Calculated properties

Q: What does r2SCAN give for ScSe on AlGaN2(0001)?
A: The interfacial energy γ is -0.38 J/m^2.

Q: What does r2SCAN give for C49-TiSi2/silicon(111), with Se segregation?
A: The interfacial energy γ is 1.16 J/m^2.

Task: estimate the r2SCAN result for Ni2P on AlGaN2(0001).
Answer: interfacial energy γ 1.01 J/m^2

Task: estimate the r2SCAN result for erbium monosilicide/β-Ga2O3(-201).
Answer: interfacial energy γ -4.70 J/m^2

Task: estimate the r2SCAN result for scandium monosilicide/silicon(111), with Sb segregation.
Answer: interfacial energy γ 1.01 J/m^2

Q: What does r2SCAN give for YGa6/beryllium telluride (001)?
A: The interfacial energy γ is -0.41 J/m^2.

Q: What does r2SCAN give for PdSb on Ga2AsP(001)?
A: The interfacial energy γ is 0.77 J/m^2.

Task: estimate the r2SCAN result for barium monosilicide/silicon(001), with Er segregation.
Answer: interfacial energy γ 0.17 J/m^2

Task: estimate the r2SCAN result for ZrAg/SiGe(001).
Answer: interfacial energy γ -1.19 J/m^2

Task: estimate the r2SCAN result for Lu3Si5/gallium antimonide (001).
Answer: interfacial energy γ 0.42 J/m^2

Task: estimate the r2SCAN result for ScAg/aluminum nitride (000-1).
Answer: interfacial energy γ 0.89 J/m^2

Q: What does r2SCAN give for nickel disilicide/InAlAs2(110)?
A: The interfacial energy γ is 1.02 J/m^2.

Task: estimate the r2SCAN result for palladium silicide/β-Ga2O3(-201).
Answer: interfacial energy γ 1.53 J/m^2

Q: What does r2SCAN give for TiSi2 on Si(111), with segregated H?
A: The interfacial energy γ is 1.34 J/m^2.

Task: estimate the r2SCAN result for iridium oxide/β-Ga2O3(001).
Answer: interfacial energy γ 1.70 J/m^2

Q: What does r2SCAN give for PdCu3/β-Ga2O3(-201)?
A: The interfacial energy γ is 1.69 J/m^2.

Task: estimate the r2SCAN result for hafnium digermanide/silicon(001).
Answer: interfacial energy γ 0.67 J/m^2

Q: What does r2SCAN give for beryllium/indium arsenide (110)?
A: The interfacial energy γ is 1.71 J/m^2.

Q: What does r2SCAN give for Hf3Si2/silicon(001), with Pt segregation?
A: The interfacial energy γ is 0.52 J/m^2.

Q: What does r2SCAN give for CuGa2 on AlGaAs2(001)?
A: The interfacial energy γ is 0.83 J/m^2.

Task: estimate the r2SCAN result for Ir2Si/N-terminated diamond(111).
Answer: interfacial energy γ 4.95 J/m^2

Q: What does r2SCAN give for nickel disilicide/silicon(111), with Ca segregation?
A: The interfacial energy γ is 0.53 J/m^2.

Task: estimate the r2SCAN result for TaPd3/O-terminated diamond(110).
Answer: interfacial energy γ 0.65 J/m^2

Task: estimate the r2SCAN result for Cu3Se2/O-terminated diamond(110).
Answer: interfacial energy γ 2.11 J/m^2

Task: estimate the r2SCAN result for ScSi on CdS(10-10).
Answer: interfacial energy γ -2.01 J/m^2

Q: What does r2SCAN give for scandium monosilicide/β-Ga2O3(001)?
A: The interfacial energy γ is -3.07 J/m^2.

Task: estimate the r2SCAN result for ZrNi/aluminum nitride (10-10).
Answer: interfacial energy γ 1.48 J/m^2

Q: What does r2SCAN give for La2Ni3/aluminum nitride (000-1)?
A: The interfacial energy γ is 1.30 J/m^2.

Q: What does r2SCAN give for Ni3Ge/AlGaN2(10-10)?
A: The interfacial energy γ is 2.09 J/m^2.

Q: What does r2SCAN give for bismuth/α-Ga2O3(0001)?
A: The interfacial energy γ is 0.14 J/m^2.

Q: What does r2SCAN give for platinum ditelluride/gallium nitride (0001)?
A: The interfacial energy γ is 1.21 J/m^2.

Task: estimate the r2SCAN result for W on InAlP2(110).
Answer: interfacial energy γ 1.61 J/m^2